Calculated properties

compound	space group	system	functional	remark	result	measured
Cu2MnAl Heusler alloy	Fm-3m	-	DFT-r2SCAN	-	crystallographic density D_x 6.74 g cm⁻³; decomposition energy (negative if stable) -5 meV per atom; cohesive energy (E_coh) 3.88 eV per atom; total DOS at the Fermi energy 0.30 per eV per atom	density 6.55 g/cm³ (bcc, 298 K)
zincochromite (zinc chromite)	-	-	DFT-r2SCAN	not an altermagnet	spin polarisation of the current along its most favourable direction 0.00 %; maximal altermagnetic spin-splitting energy 0.00 eV; average altermagnetic (AM) splitting of opposite-spin bands 0.000 eV	-
Mn7F16	R-3	(11-23) surface plane	r²SCAN+U	-	surface energy σ 0.40 J m-2	-
MoMg3N4	Pmn2_1	-	derived from r²SCAN and from the RPA on formation and cohesion (on r²SCAN's orbitals)	-	RPA–DFT formation energy discrepancy 0.14 eV per atom	-
Co2Si-type dinickel germanide	-	-	r²SCAN+DMFT at 600 K with a fixed double counting, paramagnetic	-	computed paramagnetic-phase band gap from dynamical mean-field theory 0.0 eV; mass enhancement m*/m from DFT+DMFT 1.29; Sommerfeld coefficient γ per formula unit from DMFT 4.2 mJ/(mol K²); equal-time local moment from DMFT 0.971 Bohr magnetons; long-time local moment from DMFT 0.05 Bohr magnetons	-
ordered AlAs0.5P0.5	I-42d	-	diffusion Monte Carlo on cohesion (with LDA's fixed nodes)	-	E_coh (DMC) 4.03 eV per atom	-
rock-salt NaBr	Fm-3m	-	DFT-r2SCAN	-	magnetic moment 0.00 μ_B/atom	-
In5Mg7	P4/mmm	-	DFT-r2SCAN	-	shear modulus of elasticity 20 GPa; modulus of elasticity 53 GPa	-
defect chalcopyrite cadmium gallium telluride	I-4	-	HSE06+D3	-	magnetic moment 0.00 μ_B/atom	-
Na2BH4Br	R3m	-	DFT-r2SCAN	-	crystallographic density D_x 2.19 g cm⁻³; cohesive energy (E_coh) 3.11 eV per atom	-
Ga2AgTb	Pnma	(210) surface plane	DFT-r2SCAN	-	WF 4.04 eV	-
rhombohedral indium oxide	-	-	DFT-HSE06	-	enthalpy of formation -1.61 eV per atom	formation enthalpy -925.92 kJ/mol (α, 298 K)
Sc2LiO3	Cmmm	-	DFT-r2SCAN	-	shear modulus of elasticity 119 GPa; modulus of elasticity 292 GPa	-
Ca2TaMoO6	P21/m	-	r²SCAN+U	-	shear modulus of elasticity 87 GPa; modulus of elasticity 223 GPa	-
V2Ti2C3	C2/m	-	DFT-r2SCAN	-	crystallographic density D_x 5.14 g cm⁻³; decomposition energy (negative if stable) -6 meV per atom; cohesive energy (E_coh) 6.75 eV per atom; total DOS at the Fermi energy 0.38 per eV per atom	-
MoTl2F6	P-3m1	-	derived from the RPA on the spins' coupling (on r²SCAN+U's orbitals)	too small to rank the orders	RPA stabilization energy of the lowest antiferro- or ferrimagnetic order over FM 0.3 meV per magnetic atom	-
RhScSe	F-43m	-	DFT-HSE06	-	computed VBM–CBM gap 0.00 eV	-
ZnLiCsO2	C2/c	-	DFT-HSE06	-	computed VBM–CBM gap 4.35 eV	-
MnAlGe	Fdd2	-	DFT-r2SCAN	-	crystallographic density D_x 6.14 g cm⁻³; decomposition energy (negative if stable) 110 meV per atom; cohesive energy (E_coh) 3.67 eV per atom; total DOS at the Fermi energy 0.06 per eV per atom	MnAlGe (tetragonal, P4/nmm): density 5.65 g/cm³
Zn4Cu2Ba9O14	C2/m	-	DFT-HSE06	-	enthalpy of formation -2.12 eV per atom	-
HfCuKS3	Cmcm	(010) surface plane	DFT-r2SCAN	-	surface energy σ 0.33 J m-2	-
Ca2PF	Pmmn	-	DFT-HSE06	-	computed minimum direct energy gap 1.90 eV	-
InAu2Ag2	C2/m	-	DFT-r2SCAN	-	enthalpy of formation -0.13 eV per atom	-
RaBiO2Br	Cmcm	(131) surface	r²SCAN+rVV10	-	surface energy σ 0.53 J m-2	-